Calculated properties

## gas-phase reaction SiEt(NMe2)3 → SiH(NMe2)3 + C2H4
PBE0-D3(BJ) results
absolute wavenumber of the transition state's imaginary normal mode: 705 cm^-1
transition-state C-H bond length (bond being broken): 1.604 Å
transition-state Si-C bond length (bond being broken): 2.254 Å
r‡(Si···H), forming: 1.613 Å

## amorphous SiO2 (4.1 OH/nm²), etch step (*O)2SiF2 + HF(g) → (*O)SiF3 + *OH (HF breaking the Si-O back bond; once the site has reacted with 1 HF), initial bond lengths at one Si site: Si–F 1.57 and 1.57 Å, Si–O 1.61 and 1.61 Å, cell area 1.45 nm²
ωB97M-V//r2SCAN+rVV10 with a CCSD(T) cluster correction results
remark: r2SCAN+rVV10 missed its lab check on barriers; one patch of a glass that a learned potential made; one site of one small amorphous model; the surface is metastable, as it has a lower form
activation energy from the adsorbed state: 1.63 eV
transition-state energy vs. reactants at infinite separation: 0.98 eV
Ea,rev: 1.49 eV

## Zr substituting for Hf at the 180° domain wall on (010) in ferroelectric orthorhombic (Pca2_1) HfO2, with the tetragonal pattern kept and the polar layers in register, at -1% biaxial strain across the polar axis, charge 0, defect at (0, 0, 0) of the non-polar parent's cell, one defect per 53 Å² of wall, wall moving with oxygen staying in its cation tetrahedron
HSE06 on r2SCAN+rVV10 geometries results
remark: not checked against measurements
Ea for the wall step through the defect, easier direction: 0.153 eV
barrier to the wall stepping through the defect in the less favourable direction: 0.175 eV
largest overall uphill energy for the domain wall to get past the defect, easier of the two directions: 0.217 eV
overall barrier to wall passage through the defect, higher-barrier direction: 0.217 eV
DW migration barrier, defect-free, same wall area: 0.193 eV

## clean AlN (10-10), reaction Al(CH3)3(g) → Al(CH3)2* + CH3* (dissociative adsorption; Al(CH3)2 goes to the N atom and CH3 to the Al atom) at two bonded surface atoms (bare Al and bare N), surface supercell of 1.23 nm²
transition-state theory on RPBE//r2SCAN+rVV10 results
remark: r2SCAN+rVV10 missed its lab check on barriers
log10 of the rate coefficient in s⁻¹ for crossing the barrier out of the adsorbed state at 1100 °C: 12.0
log10 of the rate coefficient in s⁻¹ for crossing the barrier out of the adsorbed state at 1350 °C: 12.0
log10 of the rate coefficient in s⁻¹ for crossing the barrier out of the adsorbed state at 1600 °C: 12.1

## Si-terminated NbSi2(10-12) slab with Ru substituted at one Si site 4.1 Å below the surface
rev-vdW-DF2 results
Ru z-coordinate relative to the top atoms of the clean slab (positive towards vacuum): -3.92 Å
Ru displacement from the ideal lattice site: 0.22 Å
closest ruthenium–silicon contact distance: 2.48 Å
closest ruthenium–niobium contact distance: 2.58 Å
Bader charge on Ru: -0.73 e
maximum host-atom displacement Δr_max: 0.22 Å

## clean (111) surface of rhodium, O atom (in C4MoO4; bonded to C; O-C 1.17 Å) of reacted Mo(CO)6 (split into C4MoO4 (on Rh) and 2 × CO (on Rh)), adsorbed at a surface density of 1.01 × 10¹⁴ per cm²
PBEsol ΔSCF on r2SCAN+rVV10 geometries results
remark: its lab check passed, but had no case like this; other products may be lower
O 1s core-level binding energy relative to EF (calibrated against one experimental peak): 531.03 eV

## an O vacancy with added 2 H near the interface of amorphous Al2O3 on amorphous InGaZn4O7, 0.4 Å into the amorphous Al2O3 from interface 2
r2SCAN results
remark: one site in one model; not checked against measurements
E_bind(2 H) referenced to free atoms, positive for binding, q = +1 for both initial and final states: 4.10 eV

## wurtzite gallium mononitride, Ga monovacancy neighboring a substitutional Sc impurity at the Ga site, spin magnetic moments of 2 and 1 μB in charge states -1 and -2, respectively
HSE06 results
remark: such values missed their lab check
emission linewidth at 0 K for hole capture by the -2 charge state: 0.37 eV

## β-carborundum, P at an interstitial site, using elemental reference phases for the atomic chemical potentials
rev-vdW-DF2 with HSE06 band edges results
remark: a lower state may be missing; not checked against measurements
defect formation enthalpy with the Fermi energy at midgap: 8.01 eV
q minimizing the formation energy E_f(q) at EF = Eg/2 above the VBM: 2 e

## CH3I on Ni/Si-terminated NiSi(111)
rev-vdW-DF2 results
remark: this method missed its lab check
binding energy to the surface (negative if bound): -0.63 eV
E_form (ref. CH4(g), HI(g), H2(g)): 0.03 eV

## amorphous HfO2 with 6.7 OH per nm², C atom (bonded to 3 H and Al; C-Al 1.96 Å) of intact adsorbed AlMe2Cl, coverage 0.84 per nm²
r2SCAN+rVV10 results
remark: one small patch, and a learned potential made the glass
shortest C–H bond: 1.09 Å
largest bond length d(C–H): 1.10 Å
z − z(top heavy atom of the adsorbate-free surface): -0.1 Å

## elemental ruthenium (Ru) (P6_3/mmc), mode I cleavage on (10-11), interlayer spacing 1.71 Å at the cleavage plane
r2SCAN results
unrelaxed separation energy at an opening displacement of 0.15 Å: 0.213 J m-2
unrelaxed separation energy at an opening displacement of 0.3 Å: 0.721 J m-2
unrelaxed separation energy at an opening displacement of 0.45 Å: 1.367 J m-2
unrelaxed separation energy at an opening displacement of 0.52 Å: 1.686 J m-2
unrelaxed separation energy at an opening displacement of 0.6 Å: 2.050 J m-2
unrelaxed separation energy at an opening displacement of 0.8 Å: 2.923 J m-2